First-principles data

| crystal | symmetry | case | theory | remark | result |
|---|---|---|---|---|---|
| amorphous mixed oxide of indium, gallium and zinc in the atomic proportions 1:3:2 | - | O atom (neighbours Ga at 1.83 Å (which has 4 O), Ga at 1.89 Å (4 O), Zn at 2.18 Å (5 O), In at 2.50 Å (6 O); 3.86 Å from the defect) at an O vacancy (charge +2; the missing O was bonded to 3 Ga; nearest metals Ga at 1.9 Å, Ga at 2.1 Å, Ga at 2.4 Å, Ga at 3.3 Å and Ga at 3.3 Å), 1 eV broadening, energy scale calibrated to ZnO's measured peak | r2SCAN with half a core hole | not checked against measurements; a learned potential made the glass; includes a lasting rearrangement of the glass | X-ray absorption cross-section σ at O K-edge peak 1 of 3 1.11 Mb; O K-edge XANES peak height (absolute cross section, 2nd of 3 peaks) 1.12 Mb; photoabsorption cross-section σ at the 3rd of 3 O K-edge peaks 0.94 Mb |
| CH3CH(CH3)OH* → CH3CH(CH3)O* + H* on Ru(0001) precovered with 9.8 CO/nm² | - | 1.02 nm² cell | rev-vdW-DF2 | the barrier may be too high, as the path starts above the reactants' lowest state | O-H separation at the saddle point for the dissociating bond 1.40 Å; ν_imag of the transition state (magnitude, slab frozen) 792 cm⁻¹; Q_ads^TS (Bader, net) -0.09 e; E_ZPE(TS) − E_ZPE(IS) -0.20 eV |
| single Ta atom adsorbed on the Rh(111) surface at a biaxial tensile strain of 3% | - | - | RPBE | not checked against measurements | adatom migration barrier for hopping in the most favourable direction 0.376 eV |
| gallium zinc oxide (amorphous, 1 Ga per 2 Zn) | - | Ga atom (bonded to 4 O at 1.83 to 1.87 Å), defect-free, quenched sample 6 | DFT-r2SCAN | such values missed their lab check; a learned potential made the glass | C_Q (e²qQ/h) of ⁷¹Ga 14.8 MHz; EFG asymmetry parameter η 0.05 |
| AlI adsorbed on Al-terminated D023-ZrAl3(110) | - | - | RPBE//rev-vdW-DF2 | the same calculation in rev-vdW-DF2 missed its lab check | surface binding energy of the adsorbate, E_b (negative if bound) -1.70 eV; formation energy referenced to solid Al and gas-phase HI and H2 -1.29 eV |
| low-cristobalite SiO2(101) with 4.9 F per nm² | - | ligand transfer F* + PCl3 → Cl* + PFCl2, which hands Cl to a top Si atom (originally bonded to 3 O and 1 F), 1.63 nm² cell | transition-state theory on ωB97M-V//r2SCAN+rVV10 with a CCSD(T) cluster correction | r2SCAN+rVV10 missed its lab check on barriers | log10 of the rate in s⁻¹ at which a free site reacts over the barrier with the gas at 1 Torr, 150 °C -24.7; log10 of the rate in s⁻¹ at which a free site reacts over the barrier with the gas at 1 Torr, 250 °C -19.8; log10 of the rate in s⁻¹ at which a free site reacts over the barrier with the gas at 1 Torr, 350 °C -16.4; log10 of the unimolecular rate constant in s⁻¹ at 150 °C, adsorbed state to transition state -17.1; log10 of the unimolecular rate constant in s⁻¹ at 250 °C, adsorbed state to transition state -11.6; log10 of the unimolecular rate constant in s⁻¹ at 350 °C, adsorbed state to transition state -7.8 |
| indium gallium oxide (amorphous, 2 In per 1 Ga) | - | In atom (bonded to 6 O at 2.11 to 2.25 Å), defect-free, quenched sample 5 | DFT-r2SCAN | such values missed their lab check, which had only other elements; a learned potential made the glass | ¹¹⁵In quadrupolar coupling constant C_Q 190 MHz; EFG asymmetry parameter η 0.76 |
| ferroelectric orthorhombic HfO2 | - | C replacing O (CO), on the O site with 4 Hf neighbours at a mean 2.18 Å, net spin 0 μB at charge +6 and 1 μB at charge +5, in a metastable form at charge +6 | DD-r2SCAN | it has rearranged away from the named sites; one charge is never the lowest (negative U); an unsure charge correction; a lower structure may be missing; such values missed their lab check | vertical emission energy for radiative electron capture at charge state +6 2.51 eV; vertical photoionization energy for hole emission from charge state +6 4.37 eV |
| single-layer SnS sheet with the SnS-type lattice | - | at +4% strain along the armchair axis with the other axis held, in a form that is relaxed from a start with the two planes slid opposite ways, and the metals close together between the chalcogens, on the polar form's lattice | DFT-r2SCAN | not checked against measurements | energy referenced to the polar state 233.81 meV per 4-atom cell |
| Si(100)-(2×1), with one Cl on each dimer atom | - | etch step (*Si)2(*SiCl)CCl → the surface without it + CCl2(g) (CCl2 leaving, with its neighbour's Cl; C in place of the reacting Si atom), 1.18 nm² cell | HSE06-D3(BJ)//r2SCAN+rVV10 | its electronic state is in doubt; its k-points omit Γ, so the gap may be too wide; the saddle covers only part of the step | calculated thin-slab energy gap at the reaction saddle point, taking surface states into account 0.37 eV |
| amorphous In-Ga oxide (In:Ga = 3:1) | - | O atom (neighbours Ga at 1.88 Å (which has 4 O), Ga at 1.89 Å (4 O), In at 2.23 Å (6 O)), defect-free, quenched sample 5, 1 eV broadening, energy scale calibrated to ZnO's measured peak | LAK with a full core hole on r2SCAN geometries | such values missed their lab check; a learned potential made the glass | O K-edge XANES onset energy at σ = 0.25 Mb 532.43 eV; center of gravity of the O K-edge absorption from 528 to 548 eV 538.49 eV; O K-edge XANES peak energy (peak 1 of 2) 534.6 eV; energy of the 2nd of 2 peaks in the O K-edge XANES 545.5 eV |
| XeF2 adsorbate on a bare β-Ga2O3(010) slab | - | coverage 0.73 per nm², intact | HSE06-D3//r2SCAN+rVV10 | not checked against measurements; the surface is metastable, as it has a lower form; at best metastable, as a reacted form is lower in r2SCAN+rVV10 | adsorption energy, negative when adsorption is favourable -1.11 eV |
| monoclinic ZrO2 | P2_1/c | Y–vacancy defect pair (YZr–VO), charge +1, on the O site with 3 Zr at 2.05 to 2.16 Å | DFT-r2SCAN | - | O Bader charge (mean of 2 atoms, 3.1 Å from defect centre) -1.34 e; average Bader charge of 2 O atoms 3.2 Å from the defect center (lower-valued of 2 types at that distance) -1.38 e; Bader charge of one O atom 3.2 Å from the defect center (higher value of the 2 types at that distance) -1.32 e; Bader atomic charge at a single Zr site (distance to defect centre: 3.2 Å) 2.62 e; Bader atomic charge at a single O site (distance to defect centre: 3.3 Å) -1.36 e; Bader atomic charge at a single Zr site (distance to defect centre: 3.7 Å) 2.67 e |
| amorphous mixed oxide of indium, gallium and zinc in the atomic proportions 2:1:3 | - | In atom (bonded to 5 O; 3.05 Å from the defect) at an O vacancy (charge +2; the missing O was bonded to 2 In and 1 Zn; nearest metals Zn at 2.3 Å, In at 2.3 Å, In at 2.8 Å, In at 3.1 Å and In at 3.2 Å) | DFT-r2SCAN | such values missed their lab check, which had only other elements; a learned potential made the glass | ¹¹⁵In quadrupolar coupling constant C_Q 277 MHz; EFG asymmetry parameter η 0.40 |
| TiO2 (amorphous) | - | reaction Ti-O + H2S → Ti-SH + H-O of one molecule with one Ti-O bond, at one 1.88 Å bond picked for a low transition state, with the attacked Ti bonded to 6 O, and the leaving O to 3 Ti at angles of 94° and 131° to the bond | r2SCAN+rVV10 | a learned potential made the glass; other bonds change too; the attacked bond doesn't fully break; includes a lasting rearrangement of the glass; a higher saddle may lie on the way | ΔZPE‡ relative to the separated gas molecule and glass host 0.01 eV |
| AlF3 | - | Al primary knock-on atom (PKA), α-AlF3 structure, bonded to 6 F, 176-atom cell at 0 K, kicked along [0.3 0.7 -1 0.59], 9° from pointing at a bonded neighbour, on a line that passes 0.3 Å from the F atom 1.8 Å ahead, one trajectory after a recoil of 67.5 eV | r2SCAN molecular dynamics | - | instantaneous KE of the primary recoil (t = 36.02 fs) 3.57 eV; instantaneous KE of the primary recoil (t = 53.93 fs) 0.84 eV; instantaneous KE of the primary recoil (t = 82.53 fs) 0.08 eV; instantaneous KE of the primary recoil (t = 120.96 fs) 0.19 eV; instantaneous KE of the primary recoil (t = 179.78 fs) 0.44 eV; instantaneous KE of the primary recoil (t = 271.32 fs) 2.61 eV |
| indium zinc oxide (amorphous, 1 In per 5 Zn) | - | Zn atom (bonded to 4 O; 3.45 Å from the defect) at an O vacancy (charge +2; the missing O was bonded to 4 Zn; nearest metals Zn at 1.9 Å, Zn at 1.9 Å, Zn at 2.1 Å, Zn at 2.3 Å and Zn at 3.4 Å) | HSE06 on r2SCAN geometries | such values missed their lab check; a learned potential made the glass; includes a lasting rearrangement of the glass | ⁶⁷Zn C_Q -24.8 MHz |
| regular Hf atom (as a self-trapping site) near the interface of HfO2/SiO2 on Si0.75Ge0.25(001) strained to Si | - | 0.7 Å into the amorphous SiO2 from interface 2, the first interface of SiO2 with HfO2, at a site bonded to 5 O, Fermi level at the VBM of Si0.75Ge0.25 | DFT-r2SCAN | one site in one model; not checked against measurements | E_form in charge state q = 0, referenced to the as-built neutral configuration 0.00 eV; E_form in charge state q = -1, referenced to the as-built neutral configuration 1.12 eV |
| (2×1)-O on Mo(110), 0.5 ML, threefold hollow adsorption | - | band of the in-plane vibration of H bonded to three Mo (the lower in wavenumber of 2 such; one mode per cell) at the reacting site after the step NH3 → NH2* + H* (NH3 dissociates at a bond to H), 1.1 nm² cell | DFT-PBEsol | such values missed their lab check in r2SCAN+rVV10; the product may have lower forms | harmonic vibrational frequency 767 cm⁻¹ |
| SiH2(NHtBu)2 adsorbed on GaN(0001), with OH on three in four of the top Ga atoms and H2O on the rest | - | coverage 0.95 per nm², intact | r2SCAN+rVV10 | the slab has an unscreened polarization field; the surface is metastable, as it has a lower form | substrate deformation energy E_def,sub 0.11 eV; adsorbate distortion energy 0.16 eV; E_int between the deformed adsorbate and surface -1.11 eV; adsorption energy contribution from nonlocal vdW correlation -0.61 eV |
| Ge(100)-(2×1), with one H on each dimer atom | - | etch step (*Ge)2(*GeH)Ge(OH) + H2O(g) → (*Ge)(*GeH)Ge(OH)2 + *GeH (H2O breaking the Ge-Ge back bond), 1.28 nm² cell | r2SCAN+rVV10 | this method missed its lab check on barriers | reaction barrier measured from the adsorbed initial state 1.66 eV; transition state energy E_TS referenced to the free reactants 1.15 eV; E_a (reverse) 0.75 eV |
| gaseous ZnCl(StBu) | - | name: (tert-butanethiolato)chlorozinc | binary-encounter-Bethe (BEB) theory on G0W0 levels//ωB97X-D3(BJ) | not checked against measurements | total electron impact ionisation cross-section at 10 eV 0.159 Å²; total electron impact ionisation cross-section at 12 eV 0.876 Å²; total electron impact ionisation cross-section at 15 eV 3.32 Å²; total electron impact ionisation cross-section at 20 eV 8.13 Å²; total electron impact ionisation cross-section at 30 eV 14.9 Å²; total electron impact ionisation cross-section at 50 eV 20.3 Å² |
| single adatom of Co on Cu(111) with one quarter of its top-layer sites taken by Ni | - | - | transition-state theory on r2SCAN+rVV10 | not checked against measurements; the added element's arrangement is assumed | surface-diffusion hop rate per path, lowest-barrier direction, 25 °C 1.2e+07 s⁻¹; surface-diffusion hop rate per path, lowest-barrier direction, 100 °C 1.4e+08 s⁻¹; surface-diffusion hop rate per path, lowest-barrier direction, 250 °C 2.2e+09 s⁻¹; surface-diffusion hop rate per path, lowest-barrier direction, 400 °C 1e+10 s⁻¹ |
| Al(CH3)2Cl* → Al(CH3)Cl* + CH3* on Al-terminated Al3Ti(110) with 3.6 N(CH3)2 nm⁻² preadsorbed | - | 1.4 nm² cell | optB88-vdW//rev-vdW-DF2 | the same calculation in rev-vdW-DF2 missed its lab check on clean surfaces' barriers; the layer rearranges into a higher form than its reference, and a lower one may exist; no saddle, as the path falls straight to the products | maximum energy along the proposed reaction path, relative to the gas-phase reactant -0.42 eV |
| the reactant complex of the gas-phase protolysis MoO2(acac)2 + (CH3)3CNH2 → MoO2((CH3)3CNH)(acac) + Hacac | - | singlet; Hacac: acetylacetone (enol), acac: acetylacetonate | ωB97X-D3(BJ) | - | Mo–O distance (bond broken in the reaction) 1.94 Å; Mayer bond order of the reaction's scissile Mo–O bond 0.77; H–N distance (bond broken in the reaction) 1.03 Å; Mayer bond order of the reaction's scissile H–N bond 0.92; r_Mo–N (bond formed during the reaction) 2.36 Å; Mayer bond order (MBO) of the Mo–N bond created during the reaction 0.38 |
| AlHF2_ads → AlF2_ads + H_ads on aluminum-terminated Ni2Al3(10-11) | - | - | RPBE//rev-vdW-DF2 | this method puts whole depositions too far uphill | reaction energy at infinite separation of the adsorbed species 0.14 eV |
| β-Si3N4(0001) with 6.0 NH2 and 6.0 NH per nm² | - | I atom (in I3Si; bonded to Si; one of 3 alike) of the adsorbed product of the step N-H* + SiI4 → N-SiI3* + HI, coverage 0.67 per nm² | HSE06 ΔSCF on r2SCAN+rVV10 geometries | not checked against measurements; the product may have lower forms | ΔBE(I 3d5/2) vs. I bonded to Si in SiI4(g) -1.92 eV |
| bare, unpassivated (10-10) AlN | - | C atom (in C10H24N3W; bonded to N and 3 C; one of 2 alike) of reacted W(NtBu)2(NMe2)2 (split into C10H24N3W (on Al and N) and C2H6N (on Al)), coverage 0.59 per nm² | r2SCAN on r2SCAN+rVV10 geometries | other products may be lower | Bader charge on C in the ground state 0.42 e; Bader charge on core-ionised C, counting the hole's positive charge -0.67 e; gain in QTAIM electron population of the adsorbate due to the core hole (exaggerates the charge transfer) 0.22; max–min spread in initial-state C 1s chemical shifts among like atoms 0.23 eV |
| amorphous mixed oxide of indium, gallium and zinc in the atomic proportions 5:1:3 | - | In atom (bonded to 5 O at 2.09 to 2.18 Å), defect-free, quenched sample 5 | HSE06 on r2SCAN geometries | such values missed their lab check, which had only other elements; a learned potential made the glass | ¹¹⁵In quadrupolar coupling constant C_Q 253 MHz |
| SiF3I adsorbed on Si-terminated HfSi(210) (axes b < c < a) | - | - | optB88-vdW//rev-vdW-DF2 | the same calculation in rev-vdW-DF2 missed its lab check on binding energies | G_ads (harmonic), 10 Pa, 200 °C 0.45 eV; G_ads (harmonic), 10 Pa, 300 °C 0.69 eV; G_ads (harmonic), 10 Pa, 400 °C 0.93 eV |
| interstitial Si near the interface of SiO2 on Si(001) (model 3) | - | 2.3 Å into the amorphous SiO2 from interface 1, bonded to 2 O + 2 Si at charge +2, bonded to 3 Si at charge -2, Fermi level at the VBM of Si, against Si | DFT-HSE06 | one site in one model; includes a wider rearrangement of the stack; the defect moves or rebonds away from this site; not converged with the cell's size; not checked against measurements | ΔE_f, charge state 0 0.25 eV |
| adsorbate-free In2O3(111) in the bixbyite structure | - | surface In atom (bonded to 5 O, and to F of the adsorbate; 1.2 Å below the adsorbate-free surface's top heavy atom; one of 4 alike) beside reacted ClF3 (split into ClF2 (on In and O) and F (on In)), coverage 0.56 per nm² | HSE06 ΔSCF on r2SCAN+rVV10 geometries | its lab check passed, but had no case like this; its calibration, in a metal, may not carry over; other products may be lower | BE(In 3d5/2) relative to E_vac of the surface prior to adsorption (single-line experimental calibration) 449.49 eV |